First-principles data

[r2SCAN meta-GGA] BaPd4Zn8 (I4/mmm, #139): reflectivity at 450 nm = 51 %, reflectivity at 550 nm = 66 %, reflectivity at 633 nm = 67 %, reflectivity at 650 nm = 67 %